First-principles data

NbTa2Ru3 intermetallic [Cmmm] was studied in SevenNet-l3i5 (machine-learned potential), where its formation energy equals -0.27 eV per atom.

Ti2SiO6 [P-31m] was studied in MACE-MPA-0 (machine-learned potential), where its formation energy equals -2.85 eV per atom.

GaB3Sb3As [Pmm2] was studied in LAK, where its formation energy equals 0.21 eV per atom.

PbRhCl6 (lead rhodium chloride) [R-3m] was studied in DFT-r2SCAN, where its formation energy equals -0.90 eV per atom.

Within r2SCAN+rVV10, TaPt intermetallic [Amm2] (remark: doubtful: it includes the strain energy of another functional's geometry) is found to have a formation energy of -0.55 eV per atom.

Within DFT-HSE06, Mg2SnS3O [Cm] is found to have a formation energy of -1.17 eV per atom.

Within WC, Cs2MoOF5 [I4mm] is found to have a formation energy of -2.68 eV per atom.

Within r2SCAN+D4, PNS [P32] is found to have a formation energy of -0.19 eV per atom.

Y2Cu3Al [Cm] was studied in DFT-PBEsol, where its formation energy equals -0.32 eV per atom.

Within DFT-r2SCAN, K2PbI4 (potassium lead iodide) [C2/m] is found to have a formation energy of -1.42 eV per atom.

BaMg2AgAl [I4mm] was studied in DFT-HSE06, where its formation energy equals -0.17 eV per atom.

Within DFT-r2SCAN, AcLaTl2Se3S [Pm] is found to have a formation energy of -1.68 eV per atom.

ReRh2 intermetallic [Immm] was studied in PET-OMat-S (machine-learned potential), where its formation energy equals -0.13 eV per atom.

Within DFT-PBEsol, SrPd2SnP (strontium palladium tin phosphide) [I4mm] is found to have a formation energy of -0.80 eV per atom.

Ta2WB2 (tantalum tungsten boride) [P4/mbm] was studied in PET-MAD-S 1.6 (machine-learned potential), where its formation energy equals -0.74 eV per atom.

Within optB88-vdW, Au10InSn intermetallic [C2/m] (remark: doubtful: it includes the strain energy of another functional's geometry) is found to have a formation energy of -0.04 eV per atom.

In3Ga2P2Sb3 [R3m] was studied in r2SCAN+SOC (remark: doubtful: it includes the strain energy of another functional's geometry), where its formation energy equals -0.21 eV per atom.

Within TM, Sn3PbCl8 (tin lead chloride) [Cm] (remark: doubtful: it includes the strain energy of another functional's geometry) is found to have a formation energy of -1.14 eV per atom.

Within DFT-r2SCAN, Hf3In2Al [P4/mmm] is found to have a formation energy of -0.31 eV per atom.

spinel MgSc2Se4 [Fd-3m] was studied in AM05, where its formation energy equals -1.54 eV per atom.

Zr2PdSb3 (zirconium palladium antimonide) [P-4m2] was studied in MS-PBEl, where its formation energy equals -0.66 eV per atom.

Within DFT-r2SCAN, NbCdGa2 intermetallic [P4/mmm] is found to have a formation energy of -0.07 eV per atom.

MgPd3Ag2 [P-3m1] was studied in WC (remark: doubtful: it includes the strain energy of another functional's geometry), where its formation energy equals -0.31 eV per atom.

Within DFT (LDA), LaZnGaAl2 intermetallic [Imm2] (remark: doubtful: it includes the strain energy of another functional's geometry) is found to have a formation energy of -0.45 eV per atom.

Within SevenNet-0+D3(BJ) (machine-learned potential), Ca3SrNb2O9 (calcium strontium niobium oxide) [P-3m1] is found to have a formation energy of -2.82 eV per atom.

CaPdRuSiGe [C2221] was studied in DFT-PBEsol, where its formation energy equals -0.73 eV per atom.

Mg3ZnHg2O6 (magnesium zinc mercury oxide) [Pm] was studied in r2SCAN+D3(BJ)-ATM, where its formation energy equals -1.89 eV per atom.

La3YLu2Sb3Bi3 [Cm] was studied in DFT-HSE06, where its formation energy equals -1.28 eV per atom.

Within DFT-r2SCAN, ZrSc3Au4 [I4mm] is found to have a formation energy of -0.65 eV per atom.

Within rev-vdW-DF2, Ba5Se4Te [Immm] is found to have a formation energy of -2.07 eV per atom.

Within DFT-r2SCAN, SrZnP (strontium zinc phosphide) [C2/m] is found to have a formation energy of -0.89 eV per atom.

Within optB86b-vdW, SrMgZn2Si2 (strontium magnesium zinc silicide) [P-3m1] is found to have a formation energy of -0.28 eV per atom.